Q: What does DFT (r2SCAN) give for GaAlN₂ (#156)?
A: The electron-phonon contribution to the band gap temperature coefficient at 300 K (fixed lattice) is -0.37 meV/K, the constant-volume zero-point band-gap renormalisation is -267 meV and the fixed-lattice el-ph ΔE_g(300 K) including ZPR is -328 meV.

Q: What does DFT (r2SCAN) give for CaSc₂Se₄ (#10)?
A: The electron-phonon contribution to the band gap temperature coefficient at 300 K (fixed lattice) is -0.21 meV/K, the constant-volume zero-point band-gap renormalisation is -85 meV and the fixed-lattice el-ph ΔE_g(300 K) including ZPR is -118 meV.

Q: What does DFT (r2SCAN) give for BaGe₇P₁₂ (#148)?
A: The electron-phonon contribution to the band gap temperature coefficient at 300 K (fixed lattice) is -0.44 meV/K, the constant-volume zero-point band-gap renormalisation is -86 meV and the fixed-lattice el-ph ΔE_g(300 K) including ZPR is -173 meV.

Task: estimate the DFT (r2SCAN) result for BaZnO₂ (barium zincate) (#152).
Answer: electron-phonon contribution to the band gap temperature coefficient at 300 K (fixed lattice) -0.83 meV/K, constant-volume zero-point band-gap renormalisation -373 meV and fixed-lattice el-ph ΔE_g(300 K) including ZPR -525 meV

Task: estimate the DFT (r2SCAN) result for Cu₂ZnSiSeS₃ (#8).
Answer: electron-phonon contribution to the band gap temperature coefficient at 300 K (fixed lattice) -0.25 meV/K, constant-volume zero-point band-gap renormalisation -75 meV and fixed-lattice el-ph ΔE_g(300 K) including ZPR -120 meV

Task: estimate the DFT (r2SCAN) result for MgB₄ (magnesium tetraboride) (#62).
Answer: thermal-expansion term (dE_g/dT)_TE at 300 K -0.03 meV/K, band gap shift due to zero-point lattice expansion -15 meV and implicit (lattice dilation) shift of E_g at 300 K from its static-lattice value -21 meV

Q: What does DFT (r2SCAN) give for BiSiTe₃ (#162)?
A: The electron-phonon contribution to the band gap temperature coefficient at 300 K (fixed lattice) is -0.37 meV/K, the constant-volume zero-point band-gap renormalisation is -46 meV and the fixed-lattice el-ph ΔE_g(300 K) including ZPR is -135 meV.

Q: What does DFT (r2SCAN) give for Ag2ZnSnS4 (I-4)?
A: The dE_g/dT at 300 K is -0.14 meV/K, the band gap ZPR is -76 meV, the total bandgap shift (zero-point + thermal) at 300 K is -85 meV, the change in band gap from 0 to 300 K is -9 meV and the directionally averaged high-frequency permittivity is 6.80.